Formula; Symmetry; System; Method; Result
SnBi2Te4; -; isolated sheet; HSE03; VBM depth below vacuum 5.18 eV
Mo2SeS3; -; isolated sheet, -1.6% in-plane biaxial strain; r2SCAN; computed direct band gap 1.927 eV
PtPd5Si3; Amm2; +0.75% uniaxial strain along [001]; SevenNet-0 (machine-learned potential); atomic volume 14.7 Å³ per atom
Li7TaO6; R3, No. 146; -; HSE06@PBE; computed band gap 6.30 eV